Simulation summary

In₂Cr₃O₈ (C2/m) by r2SCAN+U → avg. Bader vol. (In) 12.7 Å³, avg. Bader vol. (Cr) 7.3 Å³, avg. Bader vol. (O) 12.2 Å³
La₂Rh₃Ga₅ (Ibam) by DFT (r2SCAN) → interband contribution to ε2 at 3 eV 13, interband contribution to ε2 at 5 eV 8.8
Sc₂Rh₃O₈ (C2/m) by DFT (r2SCAN) → closest Rh–O contact distance 1.99 Å, closest Sc–O contact distance 2.03 Å
La₃CuAg₃ (Imm2) by DFT (r2SCAN) → zz component of the Cu electric-field-gradient tensor in its principal axis system 5.49 ×10²¹ V/m², copper electric field gradient (EFG) asymmetry parameter 0.52, absolute value of eQV_zz/h at the copper nucleus 29.2 MHz, highest Cu NQR frequency 15.2 MHz